Crystal, Space group, System, Method, Remark, Heat of formation [eV/atom]
tetragonal GaNi6Ta, P4/mmm, -, HSE06, doubtful: it includes the strain energy of another functional's geometry, -0.32
hexagonal GaTlSeTe, P-6m2, -, TPSS, doubtful: it includes the strain energy of another functional's geometry, -0.21
Ag2CuSnTe4, Ama2, -, r2SCAN, -, -0.15
cubic TiSnF6, Fm-3m, -, PBEsol, -, -2.96
Os2Ir, C2/m, -, optB88-vdW, doubtful: it includes the strain energy of another functional's geometry, 0.08
tetragonal ScHf2Mg2, I4/mmm, -, MS2, -, 0.07
Cd3NbAu4, P4/mmm, -, PET-MAD-S 1.6 (machine-learned potential), -, -0.17
tetragonal MgNa2H4, I4/mmm, -, MACE-MPA-0 (machine-learned potential), -, -0.26
hexagonal Au2Yb, P6/mmm, -, PET-OMat-S (machine-learned potential), -, -0.78
orthorhombic AlGa2As3, Cmc21, ordered Cmc21 structure with 33% unlike-atom pairs, PBEsol, -, -0.34
trigonal Co2Pd5SiGe3, P3m1, -, MACE-MPA-0 (machine-learned potential), -, -0.27
tetragonal Ni3IrCa2P4, P-4m2, -, PBEsol, -, -0.89
monoclinic Nb4Se3S5, Cm, ordered Cm structure with 50% unlike-atom pairs, PET-MAD-S 1.6 (machine-learned potential), doubtful: it includes the strain energy of another functional's geometry, -1.11
Cd2SiO4, Pbam, -, r2SCAN, -, -1.89
orthorhombic PdBaF5, Immm, -, BEEF-vdW, doubtful: it includes the strain energy of another functional's geometry, -2.53
orthorhombic Hg2AgMgTe4, Ama2, -, r2SCAN, -, -0.32
hexagonal GaInY4N2, P-6m2, -, MACE-MPA-0 (machine-learned potential), -, -1.08
rhombohedral MnLa2CdO6, R3, ordered R3 structure with 57% unlike-atom pairs, mBEEF, doubtful: it includes the strain energy of another functional's geometry, -2.74
cubic NiCo4Ti, F-43m, -, r2SCAN, doubtful, -0.11
monoclinic Pb3SSe2, C2/m, "chemically ordered, C2/m", HSE06, -, -0.59
monoclinic Bi2ZnO6, C2/m, -, rSCAN, doubtful: it includes the strain energy of another functional's geometry, -0.93
PbSn5Te6, C2/m, -, r2SCAN, -, -0.30
LiClF6, R-3, -, LDA, doubtful: it relaxed to a cell whose proportions differ from the given one's by over 8%, -1.35
TiCu5As, P4/mmm, -, PBEsol, -, 0.11